Relaxed structures from a DFT study of these cases:
- a Si vacancy with added 2 H near the interface of Si2N2O on Si(001)
- a Si vacancy near the interface of Si2N2O on Si(001)

They can include metastable forms and reference structures, such as a clean host or a free molecule. Learned potentials proposed many of the starting structures, and made any amorphous part.

A periodic cell (H10N50O25Si160, charge +1, net moment 1 μB), relaxed in r2SCAN:
245
Lattice="11.5491 0 0 0 11.5491 0 -0.0578 0.2343 28.0609" pbc="T T T"
O 7.357 7.464 0.112
N 11.319 0.234 0.175
N 3.494 3.333 0.363
Si 9.484 3.912 0.712
Si 6.533 11.481 0.671
Si 1.375 0.335 0.893
Si 5.095 3.7 0.916
Si 5.892 7.625 0.866
Si 1.361 7.768 0.908
Si 9.694 0.099 0.984
Si 10.474 7.808 0.984
Si 2.068 4.025 1.139
Si 1.894 9.809 2.033
Si 5.809 1.809 2.097
Si 9.617 5.871 2.068
Si 5.957 9.642 2.091
Si 9.519 2.065 2.244
Si 5.58 5.705 2.182
Si 9.752 9.672 2.242
Si 1.667 2.088 2.409
Si 1.917 5.982 2.363
Si 7.64 5.812 3.431
Si 3.894 9.757 3.365
Si 3.804 1.917 3.474
Si 7.618 1.99 3.579
Si 11.465 5.773 3.586
Si 7.781 9.618 3.555
Si 0.087 9.747 3.605
Si 11.353 2.042 3.732
Si 3.823 5.927 3.683
Si 3.825 0.044 4.869
Si 3.829 3.879 4.856
Si 7.667 3.939 4.88
Si 7.675 7.703 4.889
Si 11.529 7.763 4.901
Si 3.863 7.898 4.9
Si 7.693 11.58 4.893
Si 11.507 0.074 4.998
Si 11.472 3.948 5.035
Si 5.754 0.058 6.236
Si 5.741 3.941 6.231
Si 1.922 0.068 6.277
Si 1.924 3.896 6.254
Si 9.535 3.939 6.318
Si 9.593 7.75 6.267
Si 1.921 7.784 6.251
Si 5.768 7.803 6.279
Si 9.571 11.595 6.314
Si 1.913 1.995 7.627
Si 5.759 2.01 7.581
Si 9.58 1.996 7.64
Si 1.936 5.829 7.59
Si 5.734 5.845 7.616
Si 1.895 9.695 7.633
Si 5.761 9.722 7.643
Si 9.585 5.847 7.661
Si 9.576 9.672 7.654
Si 0.002 5.819 8.949
Si 3.845 2.022 8.958
Si 7.651 2.008 8.987
Si 11.522 2.001 8.973
Si 3.822 5.83 8.988
Si 7.651 5.852 9
Si 3.828 9.702 8.993
Si 7.661 9.702 9.025
Si 11.521 9.681 8.99
Si 3.822 0.121 10.316
Si -0.022 3.918 10.345
Si 0.009 7.726 10.307
Si 3.825 7.754 10.323
Si 11.523 11.63 10.322
Si 7.705 0.113 10.363
Si 3.799 3.906 10.368
Si 7.696 3.907 10.374
Si 7.653 7.763 10.353
Si 9.624 7.727 11.627
Si 1.898 0.147 11.669
Si 9.629 0.097 11.723
Si 1.865 3.941 11.749
Si 5.724 3.938 11.733
Si 5.724 7.717 11.696
Si 1.919 7.773 11.687
Si 5.728 11.601 11.699
Si 9.624 3.898 11.755
Si 6.113 1.989 12.93
Si 9.642 9.648 12.945
Si 1.914 9.756 12.95
Si 5.717 9.652 12.999
Si 1.843 2.022 13.117
Si 5.758 5.823 13.128
Si 1.914 5.882 13.098
Si 9.59 5.86 13.054
Si 9.716 1.982 13.166
H 3.167 2.052 13.816
Si 7.692 9.522 14.209
Si 3.783 9.712 14.336
Si 0.013 9.833 14.281
Si 11.501 5.995 14.394
Si 3.84 5.814 14.496
Si 7.696 5.768 14.463
Si 7.783 1.917 14.574
Si 0.029 2.053 14.707
H 3.983 1.177 15.555
Si 7.667 11.329 15.612
Si 7.616 7.727 15.743
Si 3.775 7.814 15.727
Si -0.013 8.004 15.669
Si 7.823 3.898 15.915
Si 0.034 4.204 15.865
Si 11.464 11.498 15.945
Si 3.854 11.315 16.029
Si 3.821 4.236 16.239
Si 9.572 8.217 16.924
Si 5.898 10.617 16.968
Si 1.844 7.88 17.109
Si 5.669 8.136 17.073
Si 9.386 11.118 17.182
Si 5.903 3.663 17.256
Si 9.754 4.418 17.331
Si 1.832 11.095 17.293
Si 1.798 4.704 17.388
O 9.29 1.004 18.011
N 1.88 9.442 18.008
N 1.651 6.348 18.071
N 9.109 9.588 18.058
N 6.093 2.182 18.271
H 10.083 3.335 18.28
O 5.325 7.238 18.435
O 1.5 3.523 18.508
Si 9.774 6.584 18.491
N 1.929 0.668 18.616
N 6.331 4.681 18.649
Si 6.166 0.484 18.753
N 8.255 7.159 19.091
Si 1.731 2.216 19.433
Si 5.512 5.962 19.445
Si 8.862 1.45 19.504
Si 6.655 3.247 19.526
Si 8.295 8.851 19.493
N 4.856 11.212 19.62
Si 3.315 0.348 19.729
Si 1.099 6.576 19.73
N 11.001 7.046 19.688
Si 1.638 9.461 19.715
N 7.509 0.473 19.893
H 7.903 6.679 19.916
O 6.809 9.384 19.936
N 3.377 2.056 19.969
N 8.256 3.008 19.979
N 4.115 5.129 20.011
O 0.058 9.663 20.043
N 2.092 7.923 20.373
O 10.139 1.159 20.453
N 2.509 10.637 20.619
Si 4.124 3.407 20.682
Si 10.83 8.414 20.75
N 1.341 5.313 20.798
O 6.278 6.474 20.844
Si 5.51 10.007 20.766
N 0.813 2.488 20.948
O 5.716 3.106 20.858
N 9.21 8.79 20.962
Si 3.002 5.47 21.257
N 4.724 8.585 21.442
Si 7.497 0.336 21.611
Si 10.853 2.062 21.604
Si 8.442 3.266 21.698
O 10.054 3.493 21.794
Si 1.341 3.9 21.801
Si 3.074 8.132 21.832
N 3.059 3.875 21.889
N 6.028 11.134 22
H 7.7 4.442 22.128
Si 5.906 7.449 22.122
O -0.027 8.219 22.207
Si 2.419 10.782 22.295
N 8.718 10.979 22.353
N 8.042 1.773 22.502
N 3.05 6.58 22.531
Si 8.673 9.296 22.506
O 3.611 0.195 22.709
N 7.155 8.485 22.764
O 1.069 11.419 22.86
N 2.6 9.267 23.008
Si 5.127 0.327 23.225
N 10.753 1.423 23.228
Si 9.139 0.718 23.425
N 5.169 2.038 23.393
H 6.05 2.533 23.442
N 0.803 4.258 23.446
N 5.377 6.384 23.474
H 6.762 8.83 23.641
Si 11.093 8.082 23.767
Si 0.812 1.084 23.905
O 7.941 6.064 23.866
N 10.531 6.502 23.939
N 9.721 9.123 23.936
N 2.198 2.123 23.969
Si 3.771 5.972 24.005
Si 3.872 2.608 24.31
Si 11.313 5.103 24.428
N 3.491 4.314 24.454
Si 6.523 5.963 24.618
Si 1.886 3.676 24.679
Si 2.194 9.369 24.663
Si 9.205 5.946 24.823
N 5.388 11.351 24.82
N 0.875 8.227 24.862
N 8.511 11.565 24.915
N 9.866 4.354 25.014
H 1.79 10.708 24.968
H 5.201 10.404 25.124
O 6.546 4.458 25.22
Si 9.194 10.034 25.299
N 3.204 6.788 25.417
O 0.562 0.716 25.467
O 6.429 7.101 25.787
O 3.455 9.301 25.756
N 0.664 5.537 25.879
Si 1.507 6.987 25.883
N 4.12 2.075 25.978
Si 5.404 0.966 26.076
O 8.063 9.192 26.127
N 6.849 1.949 26.151
O 8.916 6.686 26.243
N 9.782 1.74 26.328
N 1.622 3.24 26.344
O 10.403 10.492 26.297
Si 8.246 0.981 26.374
Si 9.752 3.435 26.443
Si 10.968 0.48 26.55
Si 6.864 3.618 26.597
Si 7.695 7.699 26.611
Si 3.55 7.944 26.659
Si 2.933 2.432 27.149
Si 0.786 4.423 27.26
N 8.358 3.883 27.363
N 1.988 7.67 27.4
O 5.436 11.645 27.463
O 5.771 4.241 27.574
H 10.019 8.184 27.632
N 10.777 3.984 27.696
O 4.716 8.02 27.738
O 2.402 1.011 27.794
N 8.133 0.286 28.009

A periodic cell (H10N50O25Si160, charge +2), relaxed in r2SCAN:
245
Lattice="11.5491 0 0 0 11.5491 0 -0.0578 0.2343 28.0609" pbc="T T T"
O 7.359 7.461 0.114
N 11.32 0.236 0.178
N 3.494 3.333 0.364
Si 9.484 3.914 0.709
Si 6.535 11.481 0.67
Si 1.376 0.334 0.892
Si 5.094 3.699 0.915
Si 5.894 7.623 0.866
Si 1.361 7.766 0.907
Si 9.696 0.101 0.984
Si 10.475 7.808 0.982
Si 2.068 4.026 1.137
Si 1.895 9.807 2.033
Si 5.81 1.809 2.099
Si 9.618 5.872 2.069
Si 5.958 9.641 2.092
Si 9.521 2.068 2.244
Si 5.584 5.704 2.185
Si 9.755 9.672 2.242
Si 1.67 2.089 2.409
Si 1.918 5.982 2.364
Si 7.644 5.811 3.431
Si 3.896 9.758 3.362
Si 3.806 1.915 3.472
Si 7.62 1.99 3.577
Si 11.466 5.772 3.584
Si 7.783 9.62 3.552
Si 0.09 9.748 3.602
Si 11.355 2.041 3.73
Si 3.825 5.926 3.682
Si 3.828 0.043 4.867
Si 3.831 3.878 4.855
Si 7.669 3.937 4.881
Si 7.679 7.703 4.888
Si 11.533 7.763 4.899
Si 3.865 7.898 4.896
Si 7.696 11.58 4.892
Si 11.511 0.074 4.996
Si 11.475 3.946 5.034
Si 5.756 0.059 6.233
Si 5.744 3.939 6.228
Si 1.923 7.785 6.247
Si 1.926 0.068 6.274
Si 1.927 3.893 6.252
Si 9.54 3.934 6.316
Si 5.77 7.804 6.274
Si 9.597 7.753 6.263
Si 9.576 11.595 6.31
Si 1.916 1.993 7.625
Si 5.76 2.008 7.579
Si 9.584 1.992 7.639
Si 1.938 5.829 7.583
Si 5.736 5.845 7.609
Si 1.899 9.696 7.629
Si 5.764 9.722 7.637
Si 9.587 5.846 7.651
Si 9.582 9.675 7.652
Si 0.004 5.821 8.94
Si 3.847 2.021 8.955
Si 7.653 2.005 8.982
Si 11.528 1.999 8.973
Si 3.825 5.829 8.979
Si 7.655 5.85 8.991
Si 3.832 9.704 8.987
Si 7.664 9.705 9.018
Si 11.527 9.688 8.987
Si 3.827 0.121 10.315
Si 11.523 3.922 10.336
Si 0.004 7.729 10.294
Si 3.828 7.754 10.312
Si 7.66 7.763 10.339
Si -0.017 11.633 10.329
Si 7.705 0.11 10.36
Si 3.801 3.908 10.36
Si 7.702 3.906 10.361
Si 9.627 7.727 11.623
Si 1.912 0.154 11.679
Si 1.865 3.943 11.739
Si 5.732 3.927 11.718
Si 5.732 7.72 11.678
Si 1.917 7.786 11.669
Si 5.729 11.601 11.702
Si 9.629 11.643 11.718
Si 9.624 3.895 11.75
Si 6.098 1.991 12.938
Si 9.642 9.647 12.941
Si 9.588 5.858 13.046
Si 5.723 9.644 12.993
Si 1.913 9.756 12.952
Si 1.834 2.038 13.124
Si 5.785 5.822 13.098
Si 1.875 5.898 13.071
Si 9.707 1.978 13.158
H 3.14 2.107 13.86
Si 7.695 9.516 14.208
Si 3.788 9.684 14.326
Si 0.009 9.836 14.28
Si 3.841 5.812 14.417
Si 11.492 5.999 14.402
Si 7.702 5.767 14.465
Si 7.78 1.907 14.57
Si 0.014 2.044 14.702
H 3.957 1.143 15.538
Si 7.666 11.323 15.61
Si 7.621 7.724 15.743
Si -0.022 8.01 15.668
Si 3.776 7.789 15.761
Si 7.846 3.889 15.904
Si 0.022 4.193 15.854
Si 11.459 11.496 15.946
Si 3.846 11.285 16.038
Si 3.866 4.474 16.301
Si 9.57 8.215 16.933
Si 5.899 10.612 16.971
Si 1.821 7.88 17.118
Si 5.683 8.13 17.084
Si 9.381 11.116 17.187
Si 5.949 3.659 17.266
Si 9.759 4.418 17.346
Si 1.823 11.089 17.299
Si 1.757 4.723 17.399
O 9.284 1.004 18.01
N 1.869 9.437 18.011
N 1.617 6.353 18.078
N 9.105 9.587 18.061
N 6.09 2.181 18.269
H 10.095 3.326 18.281
O 5.328 7.226 18.437
O 1.525 3.514 18.488
Si 9.773 6.586 18.505
N 1.93 0.665 18.614
N 6.341 4.679 18.653
Si 6.164 0.477 18.759
N 8.25 7.159 19.095
Si 1.733 2.212 19.435
Si 8.863 1.446 19.507
Si 6.656 3.24 19.537
Si 5.518 5.958 19.458
Si 8.291 8.851 19.502
N 4.854 11.207 19.619
Si 3.313 0.341 19.733
N 10.991 7.045 19.705
Si 1.631 9.459 19.723
Si 1.087 6.579 19.751
N 7.506 0.474 19.894
H 7.901 6.681 19.923
O 6.803 9.383 19.932
N 3.379 2.05 19.967
N 8.259 3.006 19.978
N 4.116 5.122 20.007
O 0.05 9.662 20.042
N 2.088 7.921 20.376
O 10.142 1.153 20.451
N 2.505 10.634 20.62
Si 4.123 3.399 20.687
N 1.343 5.304 20.795
Si 10.823 8.42 20.761
Si 5.509 10.004 20.772
N 0.813 2.487 20.94
O 5.716 3.1 20.862
O 6.282 6.471 20.852
N 9.202 8.791 20.968
Si 3.003 5.465 21.257
N 4.723 8.58 21.44
Si 7.495 0.336 21.617
Si 10.855 2.057 21.603
Si 8.447 3.266 21.701
O 10.059 3.49 21.788
Si 1.341 3.895 21.805
Si 3.074 8.129 21.837
N 3.059 3.871 21.889
N 6.026 11.135 22
H 7.705 4.445 22.125
Si 5.904 7.448 22.131
O -0.028 8.228 22.213
Si 2.417 10.78 22.299
N 8.716 10.979 22.356
N 8.043 1.774 22.502
N 3.05 6.575 22.53
Si 8.668 9.298 22.515
O 3.61 0.197 22.702
N 7.148 8.489 22.769
O 1.067 11.417 22.86
N 2.603 9.264 23.012
Si 5.124 0.328 23.227
N 10.754 1.422 23.227
Si 9.14 0.718 23.428
N 5.167 2.039 23.391
N 0.801 4.255 23.444
H 6.048 2.531 23.453
N 5.375 6.382 23.476
H 6.752 8.838 23.644
Si 11.092 8.085 23.774
Si 0.812 1.082 23.907
O 7.939 6.066 23.865
N 10.531 6.503 23.938
N 9.718 9.123 23.942
N 2.196 2.122 23.968
Si 3.77 5.97 24.008
Si 3.87 2.607 24.312
Si 11.311 5.103 24.425
N 3.488 4.313 24.454
Si 6.523 5.963 24.62
Si 1.883 3.676 24.681
Si 2.196 9.37 24.668
Si 9.204 5.948 24.822
N 5.386 11.35 24.82
N 0.874 8.23 24.867
N 8.511 11.566 24.917
N 9.865 4.355 25.012
H 1.796 10.712 24.967
H 5.199 10.403 25.124
O 6.545 4.457 25.221
Si 9.191 10.035 25.305
N 3.204 6.79 25.416
O 0.562 0.713 25.468
O 6.428 7.102 25.789
O 3.455 9.302 25.762
N 0.667 5.533 25.874
Si 1.507 6.986 25.882
N 4.12 2.074 25.979
Si 5.404 0.965 26.077
O 8.06 9.195 26.132
N 6.848 1.949 26.153
O 8.916 6.689 26.241
N 9.783 1.741 26.329
N 1.621 3.236 26.345
O 10.401 10.493 26.303
Si 8.247 0.983 26.374
Si 9.752 3.437 26.441
Si 10.967 0.481 26.551
Si 6.863 3.619 26.597
Si 7.695 7.7 26.612
Si 3.55 7.941 26.661
Si 2.933 2.43 27.149
Si 0.786 4.422 27.258
N 8.358 3.884 27.363
N 1.988 7.665 27.402
O 5.437 11.645 27.464
O 5.772 4.241 27.576
H 10.018 8.183 27.631
N 10.777 3.987 27.695
O 4.714 8.015 27.744
O 2.405 1.01 27.796
N 8.135 0.288 28.013

A periodic cell (H10N50O25Si160, charge +2), relaxed in r2SCAN:
245
Lattice="11.5491 0 0 0 11.5491 0 -0.0578 0.2343 28.0609" pbc="T T T"
O 7.364 7.462 0.115
N 11.326 0.236 0.177
N 3.499 3.332 0.364
Si 9.489 3.915 0.711
Si 6.542 11.48 0.669
Si 1.382 0.334 0.89
Si 5.1 3.699 0.916
Si 5.899 7.622 0.866
Si 1.369 7.768 0.907
Si 9.701 0.101 0.984
Si 10.482 7.81 0.981
Si 2.075 4.027 1.137
Si 1.908 9.809 2.031
Si 5.816 1.807 2.099
Si 9.627 5.874 2.069
Si 5.968 9.64 2.095
Si 9.528 2.069 2.245
Si 5.595 5.704 2.185
Si 9.763 9.673 2.243
Si 1.678 2.09 2.41
Si 1.93 5.983 2.363
Si 7.654 5.813 3.434
Si 3.907 9.758 3.363
Si 3.814 1.914 3.473
Si 7.627 1.988 3.578
Si 11.479 5.775 3.58
Si 7.795 9.618 3.556
Si 0.103 9.749 3.597
Si 11.362 2.041 3.729
Si 3.837 5.926 3.681
Si 3.841 0.044 4.871
Si 3.846 3.878 4.855
Si 7.682 3.938 4.88
Si 7.693 7.703 4.897
Si 0.001 7.767 4.889
Si 3.879 7.899 4.896
Si 7.707 11.58 4.896
Si 11.523 0.075 4.994
Si 11.49 3.95 5.031
Si 5.769 0.06 6.238
Si 1.941 3.894 6.249
Si 5.757 3.939 6.231
Si 1.938 7.786 6.243
Si 1.936 0.068 6.272
Si 9.555 3.933 6.313
Si 5.78 7.805 6.278
Si 9.626 7.753 6.259
Si 9.591 11.593 6.311
Si 1.939 1.995 7.621
Si 5.784 2.011 7.585
Si 9.598 1.992 7.638
Si 1.957 5.832 7.58
Si 5.753 5.846 7.612
Si 9.607 5.849 7.646
Si 1.914 9.694 7.628
Si 5.777 9.725 7.643
Si 9.591 9.672 7.651
Si 0.027 5.813 8.939
Si 0.004 1.994 8.968
Si 3.865 2.021 8.957
Si 7.68 2.005 8.989
Si 3.837 5.827 8.983
Si 7.681 5.853 8.981
Si -0.005 9.674 8.984
Si 3.841 9.708 8.991
Si 7.682 9.712 9.02
Si 3.869 0.126 10.322
Si -0.015 3.906 10.342
Si 7.714 3.928 10.346
Si 0.007 7.718 10.299
Si 3.84 7.756 10.312
Si 7.664 7.766 10.335
Si 11.522 11.628 10.318
Si 7.693 0.105 10.365
Si 3.853 3.907 10.366
Si 9.624 7.726 11.622
Si 1.938 0.115 11.672
Si 5.796 3.915 11.702
Si 9.636 3.901 11.745
Si 5.738 7.73 11.682
Si 1.924 7.77 11.66
Si 5.764 11.644 11.719
Si 9.634 11.639 11.714
Si 1.915 3.944 11.752
Si 9.631 9.646 12.942
Si 1.579 2.006 13.006
Si 9.581 5.859 13.049
Si 1.906 9.727 12.96
Si 5.72 9.668 12.98
Si 5.87 2.026 13.081
Si 9.691 1.978 13.145
Si 5.789 5.816 13.079
Si 1.881 5.896 13.089
H 4.63 2.124 13.92
Si 7.682 9.525 14.211
Si 3.791 9.652 14.321
Si -0.001 9.827 14.277
Si 3.852 5.797 14.413
Si 11.483 6.003 14.396
Si 7.769 1.921 14.528
Si 7.691 5.769 14.467
Si -0.004 2.04 14.756
H 3.807 1.108 15.489
Si 7.653 11.349 15.599
Si 7.611 7.73 15.74
Si -0.031 8.007 15.675
Si 3.768 7.772 15.771
Si 7.837 3.878 15.894
Si 0.004 4.214 15.866
Si 3.791 11.263 16.029
Si 11.438 11.47 15.958
Si 3.851 4.484 16.312
Si 9.556 8.214 16.934
Si 5.878 10.636 16.948
Si 1.81 7.871 17.125
Si 5.673 8.139 17.085
Si 9.352 11.114 17.185
Si 5.944 3.666 17.263
Si 9.732 4.417 17.348
Si 1.804 11.071 17.309
Si 1.739 4.718 17.404
O 9.281 1.003 18.009
N 1.854 9.422 18.022
N 1.609 6.347 18.085
N 9.093 9.586 18.063
N 6.08 2.187 18.269
H 10.091 3.325 18.276
O 5.323 7.236 18.442
O 1.51 3.505 18.489
Si 9.764 6.585 18.506
N 1.92 0.658 18.616
N 6.337 4.685 18.652
Si 6.154 0.482 18.754
N 8.243 7.157 19.099
Si 1.724 2.205 19.437
Si 8.857 1.447 19.505
Si 6.651 3.245 19.534
Si 5.512 5.962 19.458
Si 8.284 8.85 19.503
N 4.847 11.205 19.615
Si 3.307 0.337 19.732
N 10.983 7.043 19.707
Si 1.623 9.452 19.731
Si 1.079 6.576 19.757
N 7.498 0.475 19.889
H 7.896 6.68 19.927
O 6.797 9.384 19.93
N 3.372 2.047 19.965
N 8.253 3.008 19.977
N 4.11 5.123 20.004
O 0.043 9.662 20.051
N 2.081 7.916 20.383
O 10.135 1.154 20.45
N 2.502 10.629 20.622
Si 4.117 3.397 20.683
N 1.337 5.3 20.799
Si 10.815 8.417 20.764
Si 5.502 10.003 20.769
N 0.808 2.483 20.944
O 5.71 3.103 20.859
O 6.276 6.469 20.854
N 9.195 8.788 20.97
Si 2.999 5.463 21.257
N 4.718 8.579 21.441
Si 7.49 0.336 21.613
Si 10.848 2.056 21.604
Si 8.441 3.267 21.7
O 10.053 3.49 21.788
Si 1.338 3.89 21.808
Si 3.071 8.125 21.84
N 3.056 3.868 21.888
N 6.021 11.134 21.996
H 7.699 4.445 22.125
Si 5.9 7.448 22.133
O -0.033 8.224 22.215
Si 2.415 10.777 22.301
N 8.711 10.979 22.355
N 8.039 1.772 22.499
N 3.049 6.571 22.531
Si 8.663 9.297 22.517
O 3.607 0.194 22.706
N 7.143 8.49 22.771
O 1.065 11.415 22.86
N 2.6 9.262 23.014
Si 5.123 0.326 23.226
N 10.75 1.42 23.227
Si 9.136 0.717 23.426
N 5.166 2.038 23.388
N 0.8 4.253 23.447
H 6.048 2.529 23.45
N 5.374 6.382 23.478
H 6.746 8.841 23.645
Si 11.09 8.085 23.776
Si 0.81 1.081 23.906
O 7.941 6.067 23.866
N 10.531 6.502 23.941
N 9.716 9.124 23.942
N 2.196 2.121 23.967
Si 3.771 5.967 24.008
Si 3.871 2.605 24.31
Si 11.312 5.103 24.428
N 3.489 4.311 24.453
Si 6.524 5.964 24.621
Si 1.884 3.674 24.681
Si 2.195 9.369 24.67
Si 9.205 5.946 24.823
N 5.389 11.35 24.819
N 0.873 8.23 24.869
N 8.511 11.567 24.918
N 9.865 4.354 25.014
H 1.797 10.712 24.969
H 5.205 10.402 25.124
O 6.549 4.458 25.221
Si 9.192 10.036 25.305
N 3.205 6.788 25.417
O 0.563 0.714 25.467
O 6.43 7.103 25.789
O 3.456 9.3 25.762
N 0.669 5.533 25.876
Si 1.509 6.985 25.884
N 4.123 2.073 25.977
Si 5.408 0.965 26.076
O 8.062 9.195 26.133
N 6.851 1.949 26.153
O 8.918 6.688 26.243
N 9.786 1.741 26.331
N 1.625 3.236 26.346
O 10.402 10.494 26.304
Si 8.25 0.984 26.375
Si 9.755 3.436 26.443
Si 10.97 0.481 26.551
Si 6.867 3.619 26.597
Si 7.697 7.7 26.613
Si 3.554 7.94 26.661
Si 2.938 2.432 27.148
Si 0.79 4.422 27.259
N 8.361 3.884 27.365
N 1.992 7.665 27.402
O 5.443 11.644 27.464
O 5.775 4.241 27.575
H 10.028 8.182 27.629
N 10.781 3.986 27.696
O 4.718 8.016 27.744
O 2.411 1.011 27.795
N 8.14 0.288 28.013

A periodic cell (H10N50O25Si160, charge +2), relaxed in r2SCAN:
245
Lattice="11.5491 0 0 0 11.5491 0 -0.0578 0.2343 28.0609" pbc="T T T"
O 7.338 7.484 0.105
N 11.371 0.226 0.175
N 3.551 3.257 0.35
Si 9.532 3.937 0.743
Si 6.57 11.476 0.689
Si 1.435 0.274 0.891
Si 5.133 3.676 0.942
Si 5.872 7.613 0.869
Si 1.381 7.692 0.903
Si 9.747 0.09 1.007
Si 10.501 7.786 1.001
Si 2.134 3.962 1.152
Si 1.94 9.745 2.024
Si 5.866 1.791 2.118
Si 9.653 5.866 2.113
Si 5.987 9.622 2.103
Si 5.608 5.69 2.202
Si 9.584 2.059 2.254
Si 9.796 9.655 2.261
Si 1.731 2.025 2.416
Si 1.966 5.926 2.371
Si 3.933 9.726 3.384
Si 3.863 1.885 3.499
Si 7.671 5.788 3.462
Si 7.682 1.962 3.598
Si 11.52 5.735 3.605
Si 7.822 9.584 3.574
Si 0.144 9.708 3.612
Si 11.418 2.006 3.745
Si 3.861 5.897 3.71
Si 3.883 3.847 4.882
Si 7.717 3.906 4.906
Si 0.047 7.728 4.915
Si 7.731 7.67 4.93
Si 3.914 7.866 4.926
Si 7.751 11.548 4.917
Si 3.88 11.558 4.897
Si 0.021 11.585 5.012
Si 11.533 3.909 5.053
Si 1.981 3.858 6.28
Si 5.794 3.898 6.263
Si 9.596 3.894 6.335
Si 1.978 7.748 6.282
Si 9.676 7.701 6.296
Si 5.815 7.761 6.314
Si 1.979 11.585 6.306
Si 5.813 11.568 6.27
Si 9.639 11.553 6.337
Si 5.817 1.971 7.622
Si 2.003 5.786 7.622
Si 1.983 1.963 7.659
Si 9.648 1.959 7.667
Si 5.79 5.799 7.655
Si 9.673 5.79 7.693
Si 9.643 9.627 7.678
Si 1.956 9.658 7.663
Si 5.816 9.677 7.681
Si 0.049 1.961 9.007
Si 3.903 1.979 9.007
Si 7.728 1.977 9.012
Si 0.094 5.721 9.011
Si 3.874 5.764 9.037
Si 7.732 5.817 9.011
Si 0.039 9.633 9.023
Si 3.88 9.666 9.037
Si 7.733 9.666 9.05
Si 0.048 7.656 10.317
Si 3.893 3.847 10.45
Si 7.773 3.9 10.381
Si 3.868 7.699 10.351
Si 7.704 7.72 10.38
Si 0.038 11.596 10.35
Si 3.885 11.631 10.374
Si 7.731 11.621 10.376
Si 0.134 3.816 10.465
Si 5.858 3.905 11.746
Si 1.94 7.647 11.694
Si 5.769 7.699 11.721
Si 9.68 7.692 11.666
Si 1.955 11.617 11.734
Si 5.808 11.638 11.727
Si 9.679 11.613 11.704
Si 9.713 3.877 11.764
Si 2.045 3.713 11.964
Si 1.887 9.633 12.925
Si 9.675 9.64 12.949
Si 5.718 9.666 12.973
Si 5.958 2.01 13.113
Si 9.737 1.957 13.132
Si 1.975 5.769 13.137
Si 5.802 5.797 13.138
Si 9.623 5.816 13.104
Si 2.039 1.712 13.456
H 4.788 2.081 14.033
Si 7.702 9.568 14.165
Si 3.75 9.709 14.277
Si 0.021 9.788 14.321
Si 7.861 1.953 14.515
Si 7.718 5.781 14.517
Si 3.882 5.877 14.522
Si 0.028 5.96 14.469
Si 0.008 1.9 14.709
Si 7.666 11.398 15.553
Si 11.275 4.041 15.704
Si 7.624 7.809 15.7
Si 3.761 7.882 15.711
Si -0.01 7.984 15.742
Si 3.574 11.56 15.668
Si 7.867 3.872 15.935
H 3.076 3.082 15.961
Si 11.382 11.445 16.023
Si 3.822 4.332 16.292
Si 5.726 10.91 16.714
Si 9.536 8.226 16.945
Si 5.666 8.362 16.949
Si 1.87 7.952 17.148
Si 5.895 3.697 17.242
Si 9.29 11.128 17.202
Si 1.822 11.194 17.282
Si 9.777 4.392 17.451
O 9.187 1.045 17.993
N 1.911 9.546 18.032
N 1.688 6.459 18.14
N 9.055 9.589 18.083
N 5.924 2.27 18.342
Si 2.79 5.091 18.276
O 5.453 7.475 18.342
H 10.147 3.303 18.382
Si 9.741 6.604 18.525
N 2.073 0.761 18.628
N 6.229 4.779 18.618
Si 6.068 0.538 18.679
O 2.094 3.617 18.698
N 8.229 7.139 19.164
Si 5.479 6.165 19.308
Si 8.749 1.528 19.472
Si 8.266 8.85 19.507
N 4.822 11.095 19.491
Si 1.936 2.253 19.583
Si 6.486 3.372 19.556
N 3.861 5.627 19.59
N 10.954 7.108 19.708
Si 1.589 9.504 19.728
Si 3.305 0.208 19.768
Si 1.043 6.675 19.759
N 7.408 0.519 19.85
N 8.107 3.076 19.967
H 7.93 6.669 20.015
O 6.796 9.387 19.965
O 0.007 9.737 20.034
O 10.036 1.253 20.426
N 1.997 7.994 20.414
N 3.379 1.746 20.453
N 1.359 5.361 20.735
Si 5.459 9.994 20.703
N 2.487 10.594 20.697
O 6.121 6.481 20.809
Si 10.794 8.486 20.763
N 0.779 2.577 20.911
O 5.613 3.324 20.93
N 9.178 8.853 20.974
Si 3.062 5.492 21.088
N 4.669 8.623 21.437
Si 4.199 2.766 21.48
Si 7.409 0.379 21.566
Si 10.802 2.144 21.553
Si 8.358 3.322 21.675
O 9.973 3.555 21.75
N 3.079 3.949 21.767
Si 1.329 3.987 21.757
Si 3.023 8.147 21.822
N 5.899 11.205 21.912
H 7.644 4.5 22.146
Si 5.838 7.471 22.106
O 11.473 8.267 22.222
N 3.109 6.557 22.419
Si 2.318 10.737 22.369
N 8.586 11.021 22.37
N 7.928 1.822 22.482
Si 8.612 9.331 22.509
N 7.107 8.489 22.755
O 0.982 11.469 22.833
N 2.497 9.208 23.046
O 3.491 11.617 23.01
N 4.86 2.123 23.076
Si 5.045 0.289 23.193
N 10.669 1.487 23.182
H 5.778 2.566 23.216
Si 9.056 0.777 23.404
N 0.767 4.323 23.358
N 5.374 6.388 23.459
H 6.794 8.666 23.711
Si 11.042 8.112 23.778
Si 0.72 1.148 23.869
N 2.072 2.232 23.922
Si 3.763 5.988 23.938
O 7.921 6.097 23.87
N 10.482 6.534 23.944
N 9.677 9.171 23.932
Si 3.69 2.621 24.333
Si 11.248 5.109 24.333
N 3.447 4.34 24.434
Si 6.506 6 24.625
Si 1.79 3.845 24.737
Si 2.119 9.346 24.71
H 6.531 11.06 24.713
N 5.624 11.523 24.726
Si 9.172 5.974 24.84
N 0.803 8.19 24.901
H 1.628 10.669 24.936
N 8.497 11.625 24.938
N 9.839 4.38 25.007
O 6.543 4.503 25.247
N 3.204 6.844 25.328
Si 9.19 10.083 25.308
O 0.537 0.754 25.428
N 0.817 5.367 25.711
Si 1.52 6.927 25.828
O 6.417 7.168 25.762
O 3.336 9.344 25.837
N 4.118 2.001 25.891
Si 5.48 1.007 26.085
O 8.053 9.242 26.13
N 6.889 2.016 26.199
O 8.894 6.726 26.248
O 10.408 10.531 26.287
Si 8.285 1.039 26.428
N 9.817 1.785 26.36
N 1.661 3.171 26.365
Si 9.769 3.483 26.455
Si 10.993 0.509 26.561
Si 6.898 3.684 26.633
Si 7.676 7.747 26.613
Si 3.523 7.941 26.65
Si 2.964 2.365 27.148
Si 0.847 4.368 27.277
N 8.393 3.94 27.389
N 1.976 7.536 27.381
O 5.497 11.666 27.444
O 5.788 4.28 27.598
H 10.039 8.157 27.648
N 10.808 4.065 27.678
O 4.686 7.989 27.738
O 2.462 0.934 27.774
N 8.175 0.3 28.029
